DFT results

According to r²SCAN, Cs<sub>2</sub>Ag<sub>2</sub>TiS<sub>4</sub> (space group C222) has an electron effective mass of 0.81 m_e. According to optPBE-vdW, RbPS<sub>2</sub> (space group Cc) has an electron effective mass of 1.79 m_e. At the WC level, K<sub>2</sub>AuAs (space group Cmcm) shows an electron effective mass of 0.30 m_e. At the HLE17 level, GaAlB<sub>2</sub>AsP<sub>3</sub> (space group Pm) shows an electron effective mass of 0.37 m_e. According to SCAN+rVV10, SrCaNBr (space group R-3m) has an electron effective mass of 0.54 m_e. According to PBEsol, ScYTl2Te3S (space group Pm) (remark: doubtful) has an electron effective mass of 0.93 m_e. At the vdW-DF-cx level, LaYGeMoO<sub>8</sub> (space group I-4) (remark: doubtful) shows an electron effective mass of 2.65 m_e. At the LDA level, Zn3CdP8 (space group P1) shows an electron effective mass of 0.52 m_e. According to BEEF-vdW, HfTh<sub>2</sub>O<sub>3</sub>I<sub>6</sub> (space group Cm) has an electron effective mass of 0.74 m_e. At the r²SCAN+D3(BJ)-ATM level, Ga<sub>3</sub>SnCN<sub>3</sub> (space group Pm) shows an electron effective mass of 0.15 m_e. According to r²SCAN+rVV10, Sr<sub>3</sub>Sc<sub>2</sub>O<sub>6</sub> (space group I4/mmm) has an electron effective mass of 1.31 m_e. According to rVV10, Sc2Cl2IBr3 (space group P1) (remark: doubtful) has an electron effective mass of 1.51 m_e. At the HISS level, TlGa<sub>3</sub>Al<sub>2</sub>N<sub>6</sub> (space group P3m1) shows an electron effective mass of 0.35 m_e. According to TASK, Rb<sub>2</sub>HSeI (space group P2<sub>1</sub>/m) has an electron effective mass of 0.78 m_e. According to rev-vdW-DF2, GaAl<sub>2</sub>As<sub>2</sub>Sb (space group Cm) has an electron effective mass of 0.06 m_e. According to PBEsol, Mg<sub>4</sub>Zn<sub>2</sub>Te<sub>3</sub>S<sub>3</sub> (space group P1) has an electron effective mass of 0.18 m_e. According to HSE06, In<sub>2</sub>Ga<sub>2</sub>AsSbP<sub>2</sub> (space group Pm) has an electron effective mass of 0.08 m_e. At the PBEsol level, BaNa<sub>2</sub>SnS<sub>2</sub>Se<sub>2</sub> (space group C2) shows an electron effective mass of 0.30 m_e. At the LDA level, KNaCdSe<sub>2</sub> (space group I-4m2) shows an electron effective mass of 0.14 m_e. According to AM05, Ba<sub>2</sub>Ag<sub>2</sub>S<sub>2</sub>Se (space group C2/m) has an electron effective mass of 0.26 m_e. According to TASK, Cs<sub>5</sub>AuCl<sub>4</sub> (space group I4/mmm) has an electron effective mass of 0.50 m_e. According to TASK, magnesium thioindate (space group I-42m) has an electron effective mass of 0.29 m_e. According to PBEsol, Ba<sub>3</sub>Ga<sub>2</sub>WO<sub>9</sub> (space group P-3m1) (remark: doubtful) has an electron effective mass of 1.43 m_e. According to PBEsol, LiBaF3 (space group Pm-3m) has an electron effective mass of 0.57 m_e. According to r²SCAN, AgCd2GaSe4 (space group I-42m) has an electron effective mass of 0.10 m_e. At the TM level, SrHfAs2O8 (space group P-3m1) shows an electron effective mass of 0.46 m_e. According to HSE06, Mg<sub>2</sub>Pb<sub>3</sub>S<sub>3</sub>Se<sub>2</sub> (space group R-3m) has an electron effective mass of 0.29 m_e. At the MGGAC level, K<sub>2</sub>Li<sub>2</sub>PtO<sub>4</sub> (space group C2/m) (remark: doubtful) shows an electron effective mass of 5.32 m_e. According to HISS, AlInNb<sub>2</sub>O<sub>8</sub> (space group P2) has an electron effective mass of 1.45 m_e. According to rMS-RPBEl, Al<sub>6</sub>As<sub>5</sub>N (space group P31m) has an electron effective mass of 0.16 m_e. According to r²SCAN+rVV10, Sn<sub>2</sub>H<sub>3</sub>Br (space group Cmcm) (remark: doubtful) has an electron effective mass of 0.44 m_e. At the r²SCAN level, Ga<sub>2</sub>AlAsSe<sub>2</sub>S (space group Cm) shows an electron effective mass of 0.15 m_e.